r²SCAN+rVV10 gives the reaction Si-F + H2O → Si-OH + HF of one molecule with one Si-F bond in fluorosilicate glass (SiOF) with 7% F (modelled as Si36F8O68) (at one 1.58 Å bond picked as typical, with the attacked Si bonded to F at 1.58, O at 1.60, O at 1.62 and O at 1.62 Å, and the leaving F to 1 Si, in the product) (remark: the glass is a bond-switching model) a partial charge of the attacked silicon from Bader analysis of 3.27 e and a net atomic charge of the molecule's O from Bader analysis of -1.46 e.

r²SCAN+rVV10 gives the reaction Si-O + H2 → Si-H + H-O of one molecule with one Si-O bond in OH-containing amorphous SiO<sub>2</sub> (OH/Si molar ratio 1/6, cell composition Si<sub>36</sub>O<sub>75</sub>H<sub>6</sub>) (at one 1.64 Å bond picked for a low transition state, with the attacked Si bonded to 4 O, and the leaving O to 2 Si at an angle of 120° to the bond, with the molecule beside it, before it reacts) (remark: the glass is a bond-switching model) a partial charge of the attacked silicon from Bader analysis of 3.26 e, a Bader charge on the leaving O atom of -1.62 e, a Bader charge of the molecule's attacking hydrogen of -0.01 e and a partial charge (Bader) on the transferred H of 0.02 e.

r²SCAN+rVV10 predicts that the reaction Si-O + HF → Si-F + H-O of one molecule with one Si-O bond in amorphous Zn2SiO4 (at one 1.6 Å bond picked for a low transition state, with the attacked Si bonded to 4 O, and the leaving O to 1 Si and 1 Zn at an angle of 109° to the bond, in the product) (remark: a learned potential made the glass; other bonds change too) has a partial charge of the attacked silicon from Bader analysis of 3.25 e, a Bader charge on the leaving O atom of -1.29 e, a net atomic charge of the molecule's F from Bader analysis of -0.87 e and a partial charge (Bader) on the transferred H of 0.64 e.

r²SCAN+rVV10 gives the reaction Si-N + H2 → Si-H + H-N of one molecule with one Si-N bond in Si-rich a-SiN:H with 13 at.% H (Si<sub>52</sub>N<sub>56</sub>H<sub>16</sub> model) (at one 1.79 Å bond picked for a low transition state, with the attacked Si bonded to 2 N and 2 Si, and the leaving N to 3 Si at angles of 112° and 115° to the bond, at the transition state) (remark: the glass is a bond-switching model; the attacked bond doesn't fully break) a partial charge of the attacked silicon from Bader analysis of 1.45 e, a Bader charge on the leaving N atom of -2.12 e, a Bader charge of the molecule's attacking hydrogen of -0.45 e and a partial charge (Bader) on the transferred H of 0.33 e.

r²SCAN+rVV10 predicts that the reaction Si-CH3 + NH3 → Si-NH2 + CH4 of one molecule with one Si-CH3 bond in organosilicate glass (SiCOH) with CH3/Si = 1 (Si<sub>22</sub>C<sub>22</sub>O<sub>33</sub>H<sub>66</sub> model) (at one 1.84 Å bond picked for a low transition state, with the attacked Si bonded to 3 O and 1 C, and the leaving C to 3 H and 1 Si at angles of 111°, 111° and 112° to the bond, in the product) (remark: the glass is a bond-switching model) has a partial charge of the attacked silicon from Bader analysis of 3.22 e and a net atomic charge of the molecule's N from Bader analysis of -1.64 e.

r²SCAN+rVV10 gives the reaction Si-N + NH3 → Si-NH2 + H-N of one molecule with one Si-N bond in a-Hf<sub>2</sub>Si<sub>2</sub>O<sub>5</sub>N<sub>2</sub> (at one 1.7 Å bond picked as typical, with the attacked Si bonded to 2 O and 2 N, and the leaving N to 3 Si at angles of 122° and 123° to the bond, before the molecule comes) (remark: a learned potential made the glass) a partial charge of the attacked silicon from Bader analysis of 3.18 e and a Bader charge on the leaving N atom of -2.33 e.

r²SCAN+rVV10 predicts that the reaction Si-CH3 + HF → Si-F + CH4 of one molecule with one Si-CH3 bond in amorphous Si<sub>40</sub>C<sub>44</sub>H<sub>60</sub> (SiC:H, [H] = 42 at.%) (at one 1.86 Å bond picked as typical, with the attacked Si bonded to 4 C, and the leaving C to 3 H and 1 Si at angles of 107°, 113° and 114° to the bond, with the molecule beside it, before it reacts) (remark: the glass is a bond-switching model) has a partial charge of the attacked silicon from Bader analysis of 2.75 e, a Bader charge on the leaving C atom of -0.74 e, a net atomic charge of the molecule's F from Bader analysis of -0.80 e and a partial charge (Bader) on the transferred H of 0.72 e.

r²SCAN+rVV10 predicts that the reaction Si-C + H2 → Si-H + H-C of one molecule with one Si-C bond in organosilicate glass (SiCOH) with CH2 as a quarter of its bridges (modelled as Si32C16O48H32) (at one 1.86 Å bond picked as typical, with the attacked Si bonded to 2 O and 2 C, and the leaving C to 2 H and 2 Si at angles of 107°, 110° and 115° to the bond, with the molecule beside it, before it reacts) (remark: the glass is a bond-switching model) has a partial charge of the attacked silicon from Bader analysis of 3.04 e, a Bader charge on the leaving C atom of -1.39 e, a Bader charge of the molecule's attacking hydrogen of -0.01 e and a partial charge (Bader) on the transferred H of 0.00 e.

r²SCAN+rVV10 gives the reaction Si-O + H2S → Si-SH + H-O of one molecule with one Si-O bond in amorphous SiO2 (at one 1.62 Å bond picked as typical, with the attacked Si bonded to 4 O, and the leaving O to 2 Si at an angle of 142° to the bond, at the transition state) (remark: a learned potential made the glass) a partial charge of the attacked silicon from Bader analysis of 3.13 e, a Bader charge on the leaving O atom of -1.52 e, a net atomic charge of the molecule's S from Bader analysis of -0.49 e and a partial charge (Bader) on the transferred H of 0.53 e.

r²SCAN+rVV10 predicts that the reaction Si-C + HF → Si-F + H-C of one molecule with one Si-C bond in hydrogenated amorphous silicon carbon nitride (SiCN:H) with 21 at.% H (model composition Si<sub>46</sub>N<sub>32</sub>C<sub>26</sub>H<sub>28</sub>) (at one 2.03 Å bond picked for a low transition state, with the attacked Si bonded to 2 N and 2 C, and the leaving C to 4 Si at angles of 112°, 121° and 131° to the bond, at the transition state) (remark: the glass is a bond-switching model) has a partial charge of the attacked silicon from Bader analysis of 2.78 e, a Bader charge on the leaving C atom of -2.33 e, a net atomic charge of the molecule's F from Bader analysis of -0.78 e and a partial charge (Bader) on the transferred H of 0.52 e.

r²SCAN+rVV10 predicts that the reaction Si-O + H2O → Si-OH + H-O of one molecule with one Si-O bond in borophosphosilicate glass (BPSG) with 3 B and 2 P atoms per 14 Si atoms (Si<sub>28</sub>B<sub>6</sub>P<sub>4</sub>O<sub>75</sub> cell) (at one 1.65 Å bond picked for a low product, with the attacked Si bonded to 4 O, and the leaving O to 1 P and 1 Si at an angle of 137° to the bond, before the molecule comes) (remark: the glass is a bond-switching model) has a partial charge of the attacked silicon from Bader analysis of 3.27 e and a Bader charge on the leaving O atom of -1.59 e.

r²SCAN+rVV10 predicts that the reaction Si-O + HBr → Si-Br + H-O of one molecule with one Si-O bond in organosilicate glass (SiCOH) with two methyl groups to three Si (modelled as Si27C18O45H54) (at one 1.62 Å bond picked as typical, with the attacked Si bonded to 3 O and 1 C, and the leaving O to 2 Si at an angle of 150° to the bond, in the product) (remark: the glass is a bond-switching model) has a partial charge of the attacked silicon from Bader analysis of 3.02 e, a Bader charge on the leaving O atom of -1.47 e, a net atomic charge of the molecule's Br from Bader analysis of -0.70 e and a partial charge (Bader) on the transferred H of 0.65 e.

r²SCAN+rVV10 predicts that the reaction Si-O + HF → Si-F + H-O of one molecule with one Si-O bond in amorphous SiOCN with 11% H (modelled as Si40O40N18C10H14) (at one 1.62 Å bond picked as typical, with the attacked Si bonded to 3 O and 1 N, and the leaving O to 2 Si at an angle of 120° to the bond, before the molecule comes) (remark: the glass is a bond-switching model) has a partial charge of the attacked silicon from Bader analysis of 3.21 e and a Bader charge on the leaving O atom of -1.64 e.

r²SCAN+rVV10 predicts that the reaction Si-O + HF → Si-F + H-O of one molecule with one Si-O bond in a-Al<sub>2</sub>SiO<sub>5</sub> (at one 1.72 Å bond picked for a low transition state, with the attacked Si bonded to 5 O, and the leaving O to 1 Si and 2 Al at angles of 98° and 132° to the bond, in the product) (remark: a learned potential made the glass; the molecule splits at another bond first) has a partial charge of the attacked silicon from Bader analysis of 3.25 e, a Bader charge on the leaving O atom of -1.52 e, a net atomic charge of the molecule's F from Bader analysis of -0.86 e and a partial charge (Bader) on the transferred H of 0.66 e.

r²SCAN+rVV10 gives the reaction Si-H + HF → Si-F + H2 of one molecule with one Si-H bond in hydrogenated amorphous silicon carbon nitride (SiCN:H) with 39 at.% H (model composition Si<sub>36</sub>N<sub>22</sub>C<sub>28</sub>H<sub>54</sub>) (at one 1.5 Å bond picked as typical, with the attacked Si bonded to 1 H, 1 N and 2 C, and the leaving H to 1 Si, in the product) (remark: the glass is a bond-switching model) a partial charge of the attacked silicon from Bader analysis of 2.97 e and a net atomic charge of the molecule's F from Bader analysis of -0.88 e.

r²SCAN+rVV10 predicts that the reaction Si-O + H2O → Si-OH + H-O of one molecule with one Si-O bond in a-SiOₓ (x = 1.75, Si<sub>40</sub>O<sub>70</sub> model) (at one 1.62 Å bond picked as typical, with the attacked Si bonded to 4 O, and the leaving O to 2 Si at an angle of 125° to the bond, at the transition state) (remark: the glass is a bond-switching model; the highest of 2 saddles) has a partial charge of the attacked silicon from Bader analysis of 3.27 e, a Bader charge on the leaving O atom of -1.54 e, a net atomic charge of the molecule's O from Bader analysis of -1.38 e and a partial charge (Bader) on the transferred H of 0.65 e.